Computed values

compound  symmetry  theory  bulk modulus [GPa]
trigonal AlSiO₃  P3̄1m  DFT (r2SCAN)  167
Ba2Nb2O5N  Cmcm  DFT (r2SCAN)  140
hexagonal Ga₆ThTe₈  P6₃/mmc  r2SCAN+D4  23
orthorhombic Zr₄V₄Ge₃Si  Pmmn  DFT (r2SCAN)  140